crystal & symmetry & system & theory & strain normal to the (11-20) plane [%] \\
\hline
IrCo & R$\bar{3}$m, #166 & (11$\bar{2}$0) in-plane biaxial strain of -2.4% & PBEsol & 1.510 \\
W$_2$MoReS$_8$ & P3m1, #156 & (11$\bar{2}$0) in-plane biaxial strain of -0.8% & PBE+D3(BJ) & 0.191 \\
hcp iridium & - & (11$\bar{2}$0) in-plane biaxial strain of -1.5% & PBE & 1.206 \\
InScO3 & P3m1 & -1.2% biaxial strain in the (11-20) plane & r²SCAN & 1.191 \\
hexagonal tungsten mononitride & P$\bar{6}$m2, #187 & (11$\bar{2}$0) in-plane biaxial strain of -1.5% & PBEsol & 1.138 \\
paraelectric LiNbO3 & R-3c & -3% biaxial strain in the (11-20) plane & PBE & 1.815 \\
AuNiPdSn & P3m1, #156 & (11$\bar{2}$0) in-plane biaxial strain of +1.2% & PBEsol & -2.090 \\
Ti & P6/mmm & +0.8% biaxial strain in the (11-20) plane & LDA & -0.634 \\
CoCuIn$_3$ & P3m1, #156 & (11$\bar{2}$0) in-plane biaxial strain of -1% & PBE & 0.899 \\
KNi$_2$In$_9$ & P6/mmm, #191 & (11$\bar{2}$0) in-plane biaxial strain of -2% & PBEsol & 1.781 \\
α-germanium telluride & - & (11$\bar{2}$0) in-plane biaxial strain of +0.8% & PBEsol & -0.356 \\
Ti2CO & R-3m & +1% biaxial strain in the (11-20) plane & PBEsol & -0.617 \\
In$_2$Al$_2$PAs$_3$ & R3m, #160 & (11$\bar{2}$0) in-plane biaxial strain of -2.4% & r²SCAN & 2.623 \\
InAlO3 & R32 & -0.75% biaxial strain in the (11-20) plane & PBE & 0.605 \\
MgZn3O4 & P3m1 & +0.5% biaxial strain in the (11-20) plane & PBEsol & -0.544 \\
alpha-silicon nitride & - & (11$\bar{2}$0) in-plane biaxial strain of -0.5% & PBEsol & 0.343 \\